With r2SCAN+rVV10 with HSE06 band edges, we obtain for Sn_In in CuMgInTe3 [Cm] (at the defect's most favorable μ limit) a formation energy with Fermi level at valence band top (charge +1) of -0.04 eV, a formation energy with Fermi level at valence band top (charge 0) of 0.79 eV and a formation energy with Fermi level at valence band top (charge -1) of 1.88 eV.
Calculations on neutral v_O in trirutile cobalt(II) antimonate (8j, frac. coords. 0.3 0.3 0.33, μ_O at the O-rich limit) with r2SCAN+U yield a defect formation energy of 4.0 eV.
Calculations on the (110) surface of MnGa2Se4 [P-42m] (ending in half a plane of MnSe2 over Se, from the bulk band edges) with DFT-HSE06 yield an electron affinity of 4.8 eV.
Calculations on the B_Si–Al_Si complex in hafnium orthosilicate [I4_1/amd] with DFT-HSE06 (remark: the host may rearrange around Al_Si–B_Si(+1); Al_Si–B_Si can rearrange into a lower defect) yield a binding energy (positive if they attract) (Al_Si(0) + B_Si(+1) → Al_Si–B_Si(+1)) of 0.53 eV.
With DFT-HSE06, we obtain for the Si_N–Ge_Si complex in beta-trisilicon tetranitride [P6_3/m] (remark: Ge_Si–Si_N(+1) can rearrange into a lower defect; the host may rearrange around Ge_Si–Si_N(+1); Ge_Si–Si_N can rearrange into a lower defect) a binding energy (positive if they attract) (Ge_Si(0) + Si_N(+1) → Ge_Si–Si_N(+1)) of 0.68 eV.
Calculations on the N_O–La_Zr complex in monoclinic zirconium oxide with PBE0 (remark: the host may rearrange around La_Zr–N_O(+6); La_Zr–N_O(+6) may not be converged; the host may rearrange around La_Zr(+1)) yield a binding energy (positive if they attract) (La_Zr(+1) + N_O(+5) → La_Zr–N_O(+6)) of 1.31 eV.
With DFT-r2SCAN, we obtain for neutral v_B in Rh8Zn5B4 [Cmmm] (B-rich) a defect formation energy of 0.9 eV.
Calculations on vanadium on the tungsten site in Bi6WO12 [R-3] (at the defect's most favorable μ limit) with r2SCAN+rVV10 with HSE06 band edges yield a formation energy with Fermi level at valence band top (charge -1) of 2.58 eV and a formation energy with Fermi level at valence band top (charge -2) of 4.69 eV.